Simulation summary

Task: estimate the PBEsol result for the band of the rock of CH3 bonded to Si (the highest in wavenumber of 3 such; 3 modes per cell) at the reacting site before the step O-SiMe3* + WF6 → O-WF5* + SiMe3F (earlier: SiMe3(NMe2) binds at O-H and loses NMe2 as HNMe2) on hydroxylated α-cristobalite SiO2(101) (single silanols, 4.9 OH/nm²) (1.6 nm² surface cell) (remark: not checked against measurements; rough, from few k-points).
Answer: total in-plane IR intensity per cell (both components added) 390 km/mol